{"compound": "Ti₂Ag", "space_group": "I4/mmm", "method": "phonons alone in PBEsol, at 300 K", "electron mean free path λ (300 K) [nm]": 6.4}